a dielectric-dependent hybrid with spin–orbit coupling predicts that β-AlGaO3/β-Ga2O3 on β-Al0.75Ga1.25O3(001) has a conduction-band edge of the second layer above that of the first layer of -0.967 eV, a theoretical band gap Eg of the first layer of 6.28 eV and a theoretical band gap Eg of the second layer of 5.21 eV. a dielectric-dependent hybrid with spin–orbit coupling gives the SrTi0.75Sn0.25O3–Sr0.5Pb0.5Sn0.25Ti0.75O3 heterointerface (substrate: KTaO3(001)) (remark: this method failed a lab check: barrier for electrons) a conduction-band edge of the second layer above that of the first layer of -0.161 eV. HSE06 with spin–orbit coupling gives the Ga0.9375Al0.0625N–Ga0.875In0.125N heterointerface (substrate: GaN(10−10)) a conduction-band edge of the second layer above that of the first layer of -0.367 eV, a theoretical band gap Eg of the first layer of 3.32 eV and a theoretical band gap Eg of the second layer of 2.77 eV. a dielectric-dependent hybrid with spin–orbit coupling gives KNbO3/K0.5Na0.5TaO3 on SrTiO3(001) (remark: this method failed a lab check: barrier for electrons) a conduction-band edge of the second layer above that of the first layer of 0.858 eV. HSE06 with spin–orbit coupling gives the Ga0.3125In0.6875As–In0.5Al0.3125Ga0.1875As0.3125P0.6875 heterointerface (substrate: InP(001)) a conduction-band edge of the second layer above that of the first layer of 0.714 eV, a valence-band edge of the first layer above that of the second layer of 0.385 eV, a theoretical band gap Eg of the first layer of 0.477 eV and a theoretical band gap Eg of the second layer of 1.58 eV. HSE06 with spin–orbit coupling gives Al0.75Ga0.25As/AlAs0.9375P0.0625 on Al0.75Ga0.25As(001) a conduction-band edge of the second layer above that of the first layer of -0.173 eV, a valence-band edge of the first layer above that of the second layer of 0.171 eV, a theoretical band gap Eg of the first layer of 1.98 eV and a theoretical band gap Eg of the second layer of 1.97 eV. a dielectric-dependent hybrid with spin–orbit coupling predicts that the PbHfO3–PbTi0.5Hf0.5O3 heterointerface (substrate: KTaO3(001)) (remark: this method failed a lab check: barrier for electrons) has a conduction-band edge of the second layer above that of the first layer of 0.351 eV. HSE06 with spin–orbit coupling predicts that the Ga0.8125Al0.1875N–In0.0625Al0.0625Ga0.875N heterointerface (substrate: Ga0.8125Al0.1875N(0001)) has a conduction-band edge of the second layer above that of the first layer of -0.321 eV, a theoretical band gap Eg of the first layer of 3.60 eV and a theoretical band gap Eg of the second layer of 3.09 eV. HSE06 with spin–orbit coupling gives the Ga0.8125Al0.1875N–GaN heterointerface (substrate: GaN(0001)) a conduction-band edge of the second layer above that of the first layer of -0.211 eV, a theoretical band gap Eg of the first layer of 3.57 eV and a theoretical band gap Eg of the second layer of 3.22 eV. In experiments on the interface of ZnSe with GaAs, the conduction band offset is 0.26 eV (in size, (001) face, ZnSe on GaAs(001), Zn-rich interface, photoemission). HSE06 with spin–orbit coupling predicts that the ZnSe–GaAs heterointerface (substrate: Ge(110)) (remark: this method failed a lab check: barrier for electrons) has a conduction-band edge of the second layer above that of the first layer of -0.0565 eV. HSE06 with spin–orbit coupling gives the Zn0.5Mg0.5S0.4375Se0.5625–ZnSe heterointerface (substrate: ZnSe(001)) a conduction-band edge of the second layer above that of the first layer of -0.217 eV, a valence-band edge of the first layer above that of the second layer of -0.642 eV, a theoretical band gap Eg of the first layer of 3.18 eV and a theoretical band gap Eg of the second layer of 2.32 eV. HSE06 with spin–orbit coupling predicts that MgS0.375Te0.625/ZnTe on GaSb(001) has a conduction-band edge of the second layer above that of the first layer of -0.00388 eV, a valence-band edge of the first layer above that of the second layer of -0.806 eV, a theoretical band gap Eg of the first layer of 2.77 eV and a theoretical band gap Eg of the second layer of 1.96 eV. HSE06 with spin–orbit coupling predicts that the GaSb–In0.9375Al0.0625As0.5625Sb0.4375 heterointerface (substrate: GaSb(001)) has a conduction-band edge of the second layer above that of the first layer of -0.599 eV, a valence-band edge of the first layer above that of the second layer of 0.174 eV, a theoretical band gap Eg of the first layer of 0.589 eV and a theoretical band gap Eg of the second layer of 0.165 eV. HSE06 with spin–orbit coupling predicts that the MgTe–Cd0.875Hg0.125Te heterointerface (substrate: MgTe(001)) has a conduction-band edge of the second layer above that of the first layer of -1.20 eV, a valence-band edge of the first layer above that of the second layer of -0.798 eV, a theoretical band gap Eg of the first layer of 3.00 eV and a theoretical band gap Eg of the second layer of 1.00 eV. HSE06 with spin–orbit coupling gives the Ga0.9375Al0.0625P–In0.1875Ga0.8125As0.375P0.625 heterointerface (substrate: GaP(110)) a conduction-band edge of the second layer above that of the first layer of -0.302 eV, a valence-band edge of the first layer above that of the second layer of -0.499 eV, a theoretical band gap Eg of the first layer of 2.22 eV and a theoretical band gap Eg of the second layer of 1.42 eV. HSE06 with spin–orbit coupling predicts that the Ga0.5In0.5P–In0.0625Al0.625Ga0.3125As heterointerface (substrate: GaAs(001)) has a conduction-band edge of the second layer above that of the first layer of 0.143 eV, a valence-band edge of the first layer above that of the second layer of -0.181 eV, a theoretical band gap Eg of the first layer of 1.94 eV and a theoretical band gap Eg of the second layer of 1.90 eV. HSE06 with spin–orbit coupling gives the Cd0.9375Zn0.0625Se–Zn0.1875Cd0.3125Mg0.5Se heterointerface (substrate: Zn0.125Cd0.875Se(001)) a conduction-band edge of the second layer above that of the first layer of 0.668 eV, a valence-band edge of the first layer above that of the second layer of 0.328 eV, a theoretical band gap Eg of the first layer of 1.41 eV and a theoretical band gap Eg of the second layer of 2.40 eV. HSE06 with spin–orbit coupling predicts that Zn0.9375Mg0.0625S0.1875Se0.8125/Al0.9375Ga0.0625As0.9375Sb0.0625 on GaAs(110) (remark: this method failed a lab check: barrier for electrons) has a conduction-band edge of the second layer above that of the first layer of 0.191 eV. HSE06 with spin–orbit coupling predicts that the Al0.8125In0.1875As–Al0.6875Ga0.3125As0.4375P0.5625 heterointerface (substrate: AlAs0.625P0.375(001)) has a conduction-band edge of the second layer above that of the first layer of -0.0571 eV, a valence-band edge of the first layer above that of the second layer of 0.276 eV, a theoretical band gap Eg of the first layer of 1.75 eV and a theoretical band gap Eg of the second layer of 1.97 eV. HSE06 with spin–orbit coupling predicts that In0.6875Al0.3125As0.75P0.25/In0.375Al0.25Ga0.375As on InP(001) has a conduction-band edge of the second layer above that of the first layer of -0.101 eV, a valence-band edge of the first layer above that of the second layer of -0.138 eV, a theoretical band gap Eg of the first layer of 1.24 eV and a theoretical band gap Eg of the second layer of 0.997 eV. a dielectric-dependent hybrid with spin–orbit coupling gives β-Al1.25In0.25Ga0.5O3/β-AlIn0.25Ga0.75O3 on β-AlIn0.25Ga0.75O3(001) a conduction-band edge of the second layer above that of the first layer of -0.143 eV, a theoretical band gap Eg of the first layer of 5.96 eV and a theoretical band gap Eg of the second layer of 5.75 eV. HSE06 with spin–orbit coupling predicts that the AlSb0.8125P0.1875–InSb0.5P0.5 heterointerface (substrate: GaSb(001)) has a conduction-band edge of the second layer above that of the first layer of -0.645 eV, a valence-band edge of the first layer above that of the second layer of -0.179 eV, a theoretical band gap Eg of the first layer of 1.31 eV and a theoretical band gap Eg of the second layer of 0.483 eV. HSE06 with spin–orbit coupling predicts that the GaSb–In0.75Al0.0625Ga0.1875As0.8125Sb0.1875 heterointerface (substrate: GaSb(001)) has a conduction-band edge of the second layer above that of the first layer of -0.755 eV, a valence-band edge of the first layer above that of the second layer of 0.400 eV, a theoretical band gap Eg of the first layer of 0.589 eV and a theoretical band gap Eg of the second layer of 0.234 eV. HSE06 with spin–orbit coupling gives the Ga0.25Al0.75As–Ga0.8125In0.1875As heterointerface (substrate: GaAs(001)) a conduction-band edge of the second layer above that of the first layer of -0.419 eV, a valence-band edge of the first layer above that of the second layer of -0.507 eV, a theoretical band gap Eg of the first layer of 1.96 eV and a theoretical band gap Eg of the second layer of 1.03 eV. a dielectric-dependent hybrid with spin–orbit coupling predicts that the AgTaO3–Pb0.5Ba0.5TiO3 heterointerface (substrate: Pb0.5Ba0.5TiO3(001)) (remark: this method failed a lab check: barrier for electrons) has a conduction-band edge of the second layer above that of the first layer of -0.341 eV. HSE06 with spin–orbit coupling gives the Ge0.375Si0.625–Ge0.1875Si0.8125 heterointerface (substrate: Si(001)) a conduction-band edge of the second layer above that of the first layer of -0.0697 eV, a valence-band edge of the first layer above that of the second layer of 0.194 eV, a theoretical band gap Eg of the first layer of 0.856 eV and a theoretical band gap Eg of the second layer of 0.980 eV. HSE06 with spin–orbit coupling predicts that GaAs0.3125P0.6875/In0.0625Al0.9375As0.75P0.25 on GaAs(001) has a conduction-band edge of the second layer above that of the first layer of -0.130 eV, a valence-band edge of the first layer above that of the second layer of 0.439 eV, a theoretical band gap Eg of the first layer of 1.66 eV and a theoretical band gap Eg of the second layer of 1.97 eV. HSE06 with spin–orbit coupling predicts that the In0.3125Al0.3125Ga0.375As0.25P0.75–Ga0.9375Al0.0625As heterointerface (substrate: Al0.25Ga0.75As(001)) has a conduction-band edge of the second layer above that of the first layer of -0.221 eV, a valence-band edge of the first layer above that of the second layer of -0.427 eV, a theoretical band gap Eg of the first layer of 2.02 eV and a theoretical band gap Eg of the second layer of 1.37 eV. HSE06 with spin–orbit coupling predicts that the Ga0.375In0.625P–Ga0.625In0.375P heterointerface (substrate: GaAs(001)) has a conduction-band edge of the second layer above that of the first layer of 0.184 eV, a valence-band edge of the first layer above that of the second layer of 0.0220 eV, a theoretical band gap Eg of the first layer of 1.75 eV and a theoretical band gap Eg of the second layer of 1.95 eV. HSE06 with spin–orbit coupling gives the Sn0.125Ge0.875–Ge0.46875Si0.53125 heterointerface (substrate: Si0.5Ge0.5(001)) a conduction-band edge of the second layer above that of the first layer of -0.141 eV, a valence-band edge of the first layer above that of the second layer of 0.802 eV and a theoretical band gap Eg of the second layer of 0.955 eV. HSE06 with spin–orbit coupling gives the Ga0.3125In0.6875As–In0.625Al0.1875Ga0.1875As heterointerface (substrate: In0.375Al0.625As(001)) a conduction-band edge of the second layer above that of the first layer of 0.244 eV, a valence-band edge of the first layer above that of the second layer of 0.138 eV, a theoretical band gap Eg of the first layer of 0.493 eV and a theoretical band gap Eg of the second layer of 0.876 eV. HSE06 with spin–orbit coupling predicts that the Zn0.875Cd0.125O–Zn0.8125Mg0.1875O heterointerface (substrate: ZnO(10−10)) has a conduction-band edge of the second layer above that of the first layer of 0.494 eV, a theoretical band gap Eg of the first layer of 2.15 eV and a theoretical band gap Eg of the second layer of 2.84 eV.